Task: estimate the r2SCAN, from the Fermi surface result for Ta16B15 in C2.
Answer: ⟨ωp⟩ 2.49 eV

Q: What does r2SCAN+rVV10, from the Fermi surface give for the tin antimonide SnSb2 in P-3m1?
A: The ⟨ωp⟩ is 9.94 eV.

Q: What does r2SCAN, from the Fermi surface give for the calcium hafnium nitride CaHf3N4 in Pm-3m?
A: The ⟨ωp⟩ is 6.56 eV.

Q: What does r2SCAN, from the Fermi surface give for SnNb2O5F in Pmm2?
A: The ⟨ωp⟩ is 2.69 eV.

Task: estimate the r2SCAN+rVV10, from the Fermi surface result for W3O5(PO4)2 in P-1.
Answer: ⟨ωp⟩ 2.70 eV

Task: estimate the r2SCAN, from the Fermi surface result for the tantalum vanadium cobalt silicide TaVCo2Si2 in Pmn2_1.
Answer: ⟨ωp⟩ 1.19 eV

Task: estimate the r2SCAN, from the Fermi surface result for TiV5N3 in Cm.
Answer: ⟨ωp⟩ 3.37 eV

Task: estimate the r2SCAN+rVV10, from the Fermi surface result for the indium bismuth selenide In2BiSe in I4_1/amd.
Answer: ⟨ωp⟩ 5.06 eV

Task: estimate the r2SCAN+rVV10, from the Fermi surface result for intermetallic Hg2Sn in P-3m1.
Answer: ⟨ωp⟩ 7.76 eV

Task: estimate the r2SCAN, from the Fermi surface result for L12 TiAl3.
Answer: ⟨ωp⟩ 6.05 eV

Task: estimate the r2SCAN+rVV10, from the Fermi surface result for BiGeO4 in I4_1/a.
Answer: ⟨ωp⟩ 1.83 eV

Q: What does r2SCAN, from the Fermi surface give for the magnesium nickel palladium antimonide MgNiPdSb in P4/nmm?
A: The ⟨ωp⟩ is 5.11 eV.

Q: What does r2SCAN+rVV10, from the Fermi surface give for Sb2O3F3 in R32?
A: The ⟨ωp⟩ is 3.42 eV.

Q: What does r2SCAN, from the Fermi surface give for the lutetium hafnium nitride Lu3HfN4 in Cmmm?
A: The ⟨ωp⟩ is 5.28 eV.

Task: estimate the r2SCAN, from the Fermi surface result for HgIn3C2 in Pmma.
Answer: ⟨ωp⟩ 5.32 eV

Q: What does r2SCAN+rVV10, from the Fermi surface give for α′-Ag3In in Pm-3m?
A: The ⟨ωp⟩ is 8.63 eV.

Task: estimate the r2SCAN, from the Fermi surface result for the magnesium titanium nitride MgTi3N4 in Cmmm.
Answer: ⟨ωp⟩ 4.98 eV

Task: estimate the r2SCAN, from the Fermi surface result for Ni2PdP in Cmcm.
Answer: ⟨ωp⟩ 4.37 eV

Q: What does r2SCAN, from the Fermi surface give for the rubidium mercury zinc fluoride RbHgZnF6 in F-43m?
A: The ⟨ωp⟩ is 2.76 eV.

Task: estimate the r2SCAN+D4, from the Fermi surface result for the bismuth selenide Bi3Se4 in R-3m.
Answer: ⟨ωp⟩ 3.02 eV

Task: estimate the r2SCAN, from the Fermi surface result for intermetallic Ho2ZnIn3 in P3m1.
Answer: ⟨ωp⟩ 3.10 eV

Task: estimate the r2SCAN, from the Fermi surface result for Nd2Co3Al9 in Cmcm.
Answer: ⟨ωp⟩ 2.61 eV

Task: estimate the r2SCAN, from the Fermi surface result for Ga2GeAs in P-4m2.
Answer: ⟨ωp⟩ 4.44 eV

Task: estimate the PBEsol, from the Fermi surface result for Ti2W3Mo5Re4 in P4/mmm.
Answer: ⟨ωp⟩ 4.85 eV